Computed values

compound  symmetry  method  effective mass of electrons [m0]
NaSnAs  P63mc  r2SCAN+rVV10  0.27